First-principles data

When orthorhombic Y₂Co₂Ga (space group Immm) is calculated with hybrid DFT (HSE06), the calculated band gap is 0.00 eV.
When rhombohedral Cd₅Sn₃Se₈ (space group R-3m) (+3% biaxial strain in the (0001) plane) is calculated with LDA (VWN), the near-Fermi-level density of states (DOS, window half-width ≈ 0.4 eV) is 0.162 states/eV per atom.
When Sr2Cu2MgO2S2 (space group I4/mmm) is calculated with DFT-PBEsol (remark: doubtful), the mh* (harmonic average over directions) is 0.746 m_e.
When hexagonal HfVS₂Te₂ (space group P-6m2) (on the lattice of HfMoS2Te2) is calculated with LDA (VWN), the total magnetic moment per atom is 0.12 μB/atom.